Computed values

When ordered Rb0.5Na0.5TlBr0.5Cl1.5 [Pm] is calculated with PET-OMAD-S (machine-learned potential), the lowest optical phonon at the zone centre (negative if imaginary) is 22.83 cm⁻¹.

When Cd4SSe3 [P-43m] is calculated with DFT-PBEsol, the lowest optical phonon at the zone centre (negative if imaginary) is 40.48 cm⁻¹, the mean lattice thermal conductivity at 300 K is 8.011 W/(m K) and the mean lattice thermal conductivity at 300 K with a single isotope of each element is 8.235 W/(m K).

When Ta2Ti2GeSi [P4mm] is calculated with DFT-r2SCAN, the lowest optical phonon at the zone centre (negative if imaginary) is 76.64 cm⁻¹.

When InPS3Se [P1] is calculated with N12, the lowest optical phonon at the zone centre (negative if imaginary) is 61.40 cm⁻¹, the mean electronic relative permittivity is 5.470 and the long-wavelength refractive index (mean over directions) is 2.339.

When unstrained MgAl2O4 (spinel, Fd-3m) is measured, the thermal conductivity is 0.15 W/(cm K) (single crystal, 298 K). We ran DFT-PBEsol on MgAl2O4 spinel [Fd-3m] (-1% biaxial strain in the (110) plane) and found that its lowest optical phonon at the zone centre (negative if imaginary) is 251.6 cm⁻¹, its mean lattice thermal conductivity at 300 K is 37.56 W/(m K) and its mean lattice thermal conductivity at 300 K with a single isotope of each element is 38.01 W/(m K).

When ordered Na1.5Li0.5SrO2 [Cm] (ε_biax = +2% in the (100) plane, all other strains zero) is calculated with DFT-PBEsol, the lowest optical phonon at the zone centre (negative if imaginary) is 85.40 cm⁻¹, the mean electronic relative permittivity is 3.445 and the long-wavelength refractive index (mean over directions) is 1.856.

When ZrCo3Al2 [P4/mmm] is calculated with DFT-r2SCAN, the lowest optical phonon at the zone centre (negative if imaginary) is 123.5 cm⁻¹.

When RbTlHfF6 [P312] is calculated with PET-MAD-S 1.6 (machine-learned potential), the lowest optical phonon at the zone centre (negative if imaginary) is -42.37 cm⁻¹.

When NaHg2GaS4 [I-42m] is calculated with BLYP, the lowest optical phonon at the zone centre (negative if imaginary) is 23.62 cm⁻¹.

When PtS [R3m] is calculated with DFT-r2SCAN, the lowest optical phonon at the zone centre (negative if imaginary) is 79.65 cm⁻¹.

We ran MACE-MPA-0 (machine-learned potential) on NbNi3Al4 [Pm] and found that its lowest optical phonon at the zone centre (negative if imaginary) is 86.16 cm⁻¹.

When Cs2NiBr5 [I4mm] is calculated with DFT-PBEsol, the lowest optical phonon at the zone centre (negative if imaginary) is 31.66 cm⁻¹.

We ran MACE-MPA-0 (machine-learned potential) on Na2HgSiS4 [I-42m] (keeping the Na2HgSiSe4 lattice) and found that its lowest optical phonon at the zone centre (negative if imaginary) is 26.99 cm⁻¹.

When Ti3Mn2Fe [P4/mmm] (+3% biaxial strain in the (001) plane) is calculated with DFT-PBEsol, the lowest optical phonon at the zone centre (negative if imaginary) is 98.50 cm⁻¹.

We ran DFT-r2SCAN on TaVGa [Imma] (ε_biax = +0.5% in the (100) plane) and found that its lowest optical phonon at the zone centre (negative if imaginary) is 108.6 cm⁻¹.

We ran CHGNet 0.3.0 (machine-learned potential) on AlVO4 [F-43m] (ε_biax = +1% in the (001) plane) and found that its lowest optical phonon at the zone centre (negative if imaginary) is -96.29 cm⁻¹.